Computed values

Calculations on Au2InGa2 [P6_3/mmc] (monocrystalline, zero surface specularity, mean over crystallographic orientations) with r2SCAN + spin-orbit coupling + a Boltzmann size-effect model (remark: not checked against measurements; its bulk resistivity comes from a calculation that missed its lab check) yield a ρ_film (5 nm, 295 K) of 30.0 μΩ·cm, a ρ_film (10 nm, 295 K) of 22.7 μΩ·cm, a ρ_film (20 nm, 295 K) of 18.8 μΩ·cm and a ρ_film (50 nm, 295 K) of 16.5 μΩ·cm.

Calculations on AgAuZn2 [Fm-3m] (averaged over orientations, single crystal with fully diffuse surfaces) with RPBE + a Boltzmann size-effect model (remark: not checked against measurements; its bulk resistivity comes from a calculation that missed its lab check) yield a ρ_film (5 nm, 295 K) of 16.8 μΩ·cm, a ρ_film (10 nm, 295 K) of 12.8 μΩ·cm, a ρ_film (20 nm, 295 K) of 10.6 μΩ·cm and a ρ_film (50 nm, 295 K) of 9.27 μΩ·cm.

With r2SCAN + a Boltzmann size-effect model, we obtain for bcc molybdenum (monocrystalline, zero surface specularity, mean over crystallographic orientations) a ρ_film (5 nm, 295 K) of 11.3 μΩ·cm, a ρ_film (10 nm, 295 K) of 8.42 μΩ·cm, a ρ_film (20 nm, 295 K) of 6.85 μΩ·cm and a ρ_film (50 nm, 295 K) of 5.88 μΩ·cm.

Calculations on Pd2In3 [P-3m1] (monocrystalline with (11-20) top facet, current flow in the plane of that facet and normal to [0001], zero surface specularity) with r2SCAN + a Boltzmann size-effect model (remark: not checked against measurements; its bulk resistivity comes from a calculation that missed its lab check) yield a ρ_film (5 nm, 295 K) of 16.7 μΩ·cm, a ρ_film (10 nm, 295 K) of 12.8 μΩ·cm and a ρ_film (20 nm, 295 K) of 10.5 μΩ·cm.

With r2SCAN + a Boltzmann size-effect model, we obtain for NiAs-type NiBi [P63/mmc] ((0001) top surface, current along [11-20], single crystal with fully diffuse surfaces) (remark: not checked against measurements; its bulk resistivity comes from a calculation that missed its lab check) a ρ_film (5 nm, 295 K) of 20.0 μΩ·cm, a ρ_film (10 nm, 295 K) of 14.8 μΩ·cm and a ρ_film (20 nm, 295 K) of 12.0 μΩ·cm.

With r2SCAN + a Boltzmann size-effect model, we obtain for D022-TiGa3 ((100) single crystal, transport along [010], fully diffuse surface scattering (p = 0)) (remark: not checked against measurements; its bulk resistivity comes from a calculation that missed its lab check) a ρ_film (5 nm, 295 K) of 31.0 μΩ·cm, a ρ_film (10 nm, 295 K) of 21.6 μΩ·cm and a ρ_film (20 nm, 295 K) of 16.4 μΩ·cm.

With r2SCAN + a Boltzmann size-effect model, we obtain for LuNi4B [P6/mmm] (monocrystalline, zero surface specularity, mean over crystallographic orientations) (remark: not checked against measurements; its bulk resistivity comes from a calculation that missed its lab check) a ρ_film (5 nm, 295 K) of 39.9 μΩ·cm, a ρ_film (10 nm, 295 K) of 30.5 μΩ·cm, a ρ_film (20 nm, 295 K) of 25.5 μΩ·cm and a ρ_film (50 nm, 295 K) of 22.6 μΩ·cm.

Calculations on FeB-type hafnium monosilicide ((001) single crystal, transport along [010], fully diffuse surface scattering (p = 0)) with r2SCAN + a Boltzmann size-effect model (remark: not checked against measurements; its bulk resistivity comes from a calculation that missed its lab check) yield a ρ_film (5 nm, 295 K) of 36.5 μΩ·cm, a ρ_film (10 nm, 295 K) of 27.9 μΩ·cm and a ρ_film (20 nm, 295 K) of 22.7 μΩ·cm.

With r2SCAN + a Boltzmann size-effect model, we obtain for PtPb [P63/mmc] ((10-11) top surface, current in that plane and perpendicular to [-12-10], single crystal with fully diffuse surfaces) (remark: not checked against measurements; its bulk resistivity comes from a calculation that missed its lab check) a ρ_film (5 nm, 295 K) of 37.3 μΩ·cm, a ρ_film (10 nm, 295 K) of 29.9 μΩ·cm and a ρ_film (20 nm, 295 K) of 26.2 μΩ·cm.

With r2SCAN + a Boltzmann size-effect model, we obtain for ZrIr [Cmcm] ((110) top surface, current along [001], single crystal with fully diffuse surfaces) (remark: not checked against measurements; its bulk resistivity comes from a calculation that missed its lab check) a ρ_film (5 nm, 295 K) of 33.8 μΩ·cm, a ρ_film (10 nm, 295 K) of 24.7 μΩ·cm and a ρ_film (20 nm, 295 K) of 19.7 μΩ·cm.

With r2SCAN + a Boltzmann size-effect model, we obtain for Ni5Al3 [Cmmm] ((110) top surface, in-plane current perpendicular to [001], single crystal, fully diffuse surfaces, setting with a < b) (remark: not checked against measurements; its bulk resistivity comes from a calculation that missed its lab check) a ρ_film (5 nm, 295 K) of 28.1 μΩ·cm, a ρ_film (10 nm, 295 K) of 21.8 μΩ·cm and a ρ_film (20 nm, 295 K) of 18.4 μΩ·cm.

With r2SCAN + a Boltzmann size-effect model, we obtain for cubic titanium monocarbide ((001) single crystal, transport along [110], fully diffuse surface scattering (p = 0)) (remark: not checked against measurements; its bulk resistivity comes from a calculation that missed its lab check) a ρ_film (5 nm, 295 K) of 26.2 μΩ·cm, a ρ_film (10 nm, 295 K) of 19.9 μΩ·cm and a ρ_film (20 nm, 295 K) of 16.0 μΩ·cm.

With r2SCAN + a Boltzmann size-effect model, we obtain for LaCu2 [P6/mmm] ((0001) single crystal, transport along [11-20], fully diffuse surface scattering (p = 0)) (remark: not checked against measurements; its bulk resistivity comes from a calculation that missed its lab check) a ρ_film (5 nm, 295 K) of 22.1 μΩ·cm, a ρ_film (10 nm, 295 K) of 19.3 μΩ·cm and a ρ_film (20 nm, 295 K) of 17.9 μΩ·cm.

With PBEsol + a Boltzmann size-effect model, we obtain for YPd2Si2 [I4/mmm] (averaged over orientations, single crystal with fully diffuse surfaces) (remark: not checked against measurements; its bulk resistivity comes from a calculation that missed its lab check) a ρ_film (5 nm, 295 K) of 29.9 μΩ·cm, a ρ_film (10 nm, 295 K) of 23.7 μΩ·cm, a ρ_film (20 nm, 295 K) of 20.4 μΩ·cm and a ρ_film (50 nm, 295 K) of 18.4 μΩ·cm.

With r2SCAN + a Boltzmann size-effect model, we obtain for LiIrIn2 [Fm-3m] ((001) top surface, current in that plane and perpendicular to [110], single crystal with fully diffuse surfaces) (remark: not checked against measurements; its bulk resistivity comes from a calculation that missed its lab check) a ρ_film (5 nm, 295 K) of 19.5 μΩ·cm, a ρ_film (10 nm, 295 K) of 14.6 μΩ·cm and a ρ_film (20 nm, 295 K) of 11.7 μΩ·cm.

With r2SCAN + a Boltzmann size-effect model, we obtain for Ni5Ga3 [Cmmm] ((110) top surface, current along [001], single crystal with fully diffuse surfaces, with the a axis shorter than b) (remark: not checked against measurements; its bulk resistivity comes from a calculation that missed its lab check) a ρ_film (5 nm, 295 K) of 24.4 μΩ·cm, a ρ_film (10 nm, 295 K) of 18.8 μΩ·cm and a ρ_film (20 nm, 295 K) of 15.8 μΩ·cm.

Calculations on LiCu2Si [Fm-3m] ((001) single crystal, transport along [110], fully diffuse surface scattering (p = 0)) with r2SCAN + a Boltzmann size-effect model (remark: not checked against measurements; its bulk resistivity comes from a calculation that missed its lab check) yield a ρ_film (5 nm, 295 K) of 13.6 μΩ·cm, a ρ_film (10 nm, 295 K) of 10.0 μΩ·cm and a ρ_film (20 nm, 295 K) of 7.80 μΩ·cm.

Calculations on Mo2CoB2 [Immm] (monocrystalline, zero surface specularity, mean over crystallographic orientations) with PBEsol + a Boltzmann size-effect model (remark: not checked against measurements; its bulk resistivity comes from a calculation that missed its lab check) yield a ρ_film (5 nm, 295 K) of 30.4 μΩ·cm, a ρ_film (10 nm, 295 K) of 24.8 μΩ·cm, a ρ_film (20 nm, 295 K) of 22.1 μΩ·cm and a ρ_film (50 nm, 295 K) of 20.5 μΩ·cm.

Calculations on beta-tungsten monoboride (monocrystalline with (111) top facet, current flow in the plane of that facet and normal to [10-1], zero surface specularity) with r2SCAN + a Boltzmann size-effect model (remark: not checked against measurements; its bulk resistivity comes from a calculation that missed its lab check) yield a ρ_film (5 nm, 295 K) of 19.5 μΩ·cm, a ρ_film (10 nm, 295 K) of 16.0 μΩ·cm and a ρ_film (20 nm, 295 K) of 14.1 μΩ·cm.

With r2SCAN + a Boltzmann size-effect model, we obtain for SrCu2Si2 [I4/mmm] (monocrystalline with (111) top facet, current flow in the plane of that facet and normal to [1-10], zero surface specularity) (remark: not checked against measurements; its bulk resistivity comes from a calculation that missed its lab check) a ρ_film (5 nm, 295 K) of 16.8 μΩ·cm, a ρ_film (10 nm, 295 K) of 12.6 μΩ·cm and a ρ_film (20 nm, 295 K) of 10.2 μΩ·cm.

Calculations on LiBi [P4/mmm] ((110) top surface, current along [001], single crystal with fully diffuse surfaces) with r2SCAN + a Boltzmann size-effect model (remark: not checked against measurements; its bulk resistivity comes from a calculation that missed its lab check) yield a ρ_film (5 nm, 295 K) of 34.3 μΩ·cm, a ρ_film (10 nm, 295 K) of 28.4 μΩ·cm and a ρ_film (20 nm, 295 K) of 25.2 μΩ·cm.

Calculations on ScRu3C [Pm-3m] (monocrystalline with (111) top facet, current flow in the plane of that facet and normal to [10-1], zero surface specularity) with r2SCAN + a Boltzmann size-effect model (remark: not checked against measurements; its bulk resistivity comes from a calculation that missed its lab check) yield a ρ_film (5 nm, 295 K) of 25.1 μΩ·cm, a ρ_film (10 nm, 295 K) of 19.1 μΩ·cm and a ρ_film (20 nm, 295 K) of 16.0 μΩ·cm.

Calculations on α′-Ag3In [Pm-3m] (averaged over orientations, single crystal with fully diffuse surfaces) with r2SCAN + a Boltzmann size-effect model (remark: not checked against measurements; its bulk resistivity comes from a calculation that missed its lab check) yield a ρ_film (5 nm, 295 K) of 14.2 μΩ·cm, a ρ_film (10 nm, 295 K) of 10.1 μΩ·cm, a ρ_film (20 nm, 295 K) of 7.90 μΩ·cm and a ρ_film (50 nm, 295 K) of 6.50 μΩ·cm.

Calculations on scandium digermanide [Cmcm] (monocrystalline, zero surface specularity, mean over crystallographic orientations) with PBEsol + a Boltzmann size-effect model (remark: not checked against measurements; its bulk resistivity comes from a calculation that missed its lab check) yield a ρ_film (5 nm, 295 K) of 30.2 μΩ·cm, a ρ_film (10 nm, 295 K) of 23.7 μΩ·cm, a ρ_film (20 nm, 295 K) of 20.3 μΩ·cm and a ρ_film (50 nm, 295 K) of 18.4 μΩ·cm.